1. cubic MgSi23(111) slab in Pm-3n, no. 223, top layer Si, then Mg and 3 Si and, on the other side, top layer Si, then 3 Si: DFT (r2SCAN) surface energy γ̄ (mean of top and bottom surfaces) 1.06 J/m², average of the principal surface stresses (mean of both faces, tension positive) -0.4 N/m
2. C15 LaRu2 in Fd-3m, (100) surface, ending in 2 Ru over La and, on the other side, ending in La over 2 Ru: DFT (r2SCAN) surface energy γ̄ (mean of top and bottom surfaces) 1.55 J/m², average of the principal surface stresses (mean of both faces, tension positive) 2.1 N/m
3. delta-MoN(10-10) slab in P6_3mc, no. 186, top layer 2 N, then Mo and, on the other side, top layer 2 N, then 2 Mo: DFT (r2SCAN) surface energy γ̄ (mean of top and bottom surfaces) 2.30 J/m², average of the principal surface stresses (mean of both faces, tension positive) -1.3 N/m
4. Cu2ZnO4 in Fd-3m, (111) surface, ending in Cu over Zn and, on the other side, ending in Zn over 3 O: DFT (r2SCAN) surface energy γ̄ (mean of top and bottom surfaces) 1.75 J/m², average of the principal surface stresses (mean of both faces, tension positive) -1.2 N/m
5. monoclinic CuSi2P3(11-1) slab in Cc, no. 9, top layer 2 P, then CuSi, 2 P and 2 Si and, on the other side, top layer CuSi, then 2 P and 2 Si: DFT (r2SCAN) surface energy γ̄ (mean of top and bottom surfaces) 1.04 J/m², average of the principal surface stresses (mean of both faces, tension positive) 0.9 N/m
6. orthorhombic Ag3Sn(011) slab in Imm2, no. 44, top layer Ag, then Ag and Sn and, on the other side, top layer Ag, then Sn: DFT (r2SCAN) surface energy γ̄ (mean of top and bottom surfaces) 0.76 J/m², average of the principal surface stresses (mean of both faces, tension positive) 0.9 N/m
7. monoclinic K2Y4Cu4Se9(001) slab in C2/m, no. 12, top layer Se, then Y, Se and Cu and, on the other side, top layer KCu, then Se: DFT (r2SCAN) surface energy γ̄ (mean of top and bottom surfaces) 0.41 J/m², average of the principal surface stresses (mean of both faces, tension positive) 0.0 N/m
8. Ca4InO5 in I4/m, (100) surface, ending in CaO over CaO and InO: DFT (r2SCAN) surface energy γ̄ (mean of top and bottom surfaces) 0.54 J/m², average of the principal surface stresses (mean of both faces, tension positive) 2.1 N/m